compound	space group	theory	remark	result
NdNi₂SbO₆	R3, no. 146	r2SCAN+U+rVV10	4f moments left out	maximum on-site magnetic moment 1.67 μ_B; magnetization 0.00 T; energy change from FM to the most stable non-FM ordering -42 meV per magnetic atom
manganese silicide MnSi₂	Cmce, no. 64	r2SCAN	-	maximum on-site magnetic moment 1.60 μ_B; magnetization 0.01 T; magnitude of the spin polarisation P at the Fermi energy 4 %; energy change from FM to the most stable non-FM ordering -63 meV per magnetic atom
chromium germanide CrGe₄	I4/mmm, no. 139	r2SCAN	the magnetic order is undecided	maximum on-site magnetic moment 2.66 μ_B; magnetization 0.35 T; magnitude of the spin polarisation P at the Fermi energy 16 %; energy change from FM to the most stable non-FM ordering 2 meV per magnetic atom
copper mercury oxide CuHgO₂	P2₁/c, no. 14	r2SCAN+U	-	maximum on-site magnetic moment 0.65 μ_B; magnetization 0.00 T; energy change from FM to the most stable non-FM ordering -15 meV per magnetic atom